DFT results

Formula & Space group & Case & Theory & Largest local spin magnetic moment μ$_{spin}$ [μB] \\
\hline
strontium lanthanum ruthenium oxide (Sr2LaRuO6) & P-1 & in the Ba2LaRuO6 lattice & r²SCAN & 2.142 \\